DFT results

Ti3Nb2Ru5 (No. 123), (110) slab, 4.3 Å thin film by DFT (r2SCAN) (remark: doubtful) → average DOS within approximately ±0.2 eV of the Fermi level 0.593 states/eV per atom
CoPt2Pd2 (No. 139) by EAM (force field) → elastic constant C44 83.05 GPa, Poisson's ratio (Hill) 0.381, isotropic aggregate V_P 4.528 km s⁻¹, transverse sound velocity v_t of the polycrystalline aggregate 1.988 km s⁻¹, Debye temperature derived from elastic moduli 277.6 K
Sr3ScRhO6 (R-3c), La substituting for Sr, 1 in 12 by r2SCAN+D3(BJ)-ATM → total spin moment per cell 1 μB, maximum atom-resolved spin moment 0.354 μB
CuCd2GaS4 (No. 8), (010) slab, 3.9 Å thin film by HSE03 → calculated band gap 2.47 eV
ScCuSnS3 (No. 11), Pb on the Cu site (Pb_Cu), 1/6 substitution by vdW-DF2 (remark: doubtful: it includes the strain energy of another functional's geometry) → energy of substitution 1.21 eV
Hf3CoGa3 (No. 12) by DFT-PBEsol → B_0 142 GPa
BaIrPdIn2 (No. 129) by rMS-RPBEl → average DOS within approximately ±0.4 eV of the Fermi level 0.545 states/eV per atom
ordered NiSi0.125Ge0.875 (No. 146) by OFR2 (remark: doubtful: it includes the strain energy of another functional's geometry) → mixing energy relative to NiSi and NiGe in the P213 structure 5.140 meV/atom
BeHg2Te3 (No. 36) by MACE-MPA-0 (machine-learned potential) (remark: without LO-TO splitting) → highest optical phonon frequency at Γ 438 cm^-1
BaZnIn6 (No. 123) by DFT (LDA) → average DOS within approximately ±0.4 eV of the Fermi level 0.317 states/eV per atom
CeRh2Si2 (No. 139) by DFT-PBEsol → maximum atom-resolved spin moment 0.336 μB, average DOS within approximately ±0.4 eV of the Fermi level 1.681 states/eV per atom, electron spin polarization in an energy window around E_F 26.41 % [expt.: ordered moment 1.5 μB (for Ce, elastic neutron scattering)]
TbNi2P2 (No. 139), (100) slab, 3.8 Å thin film by DFT-PBEsol → E_vac − E_F 3.90 eV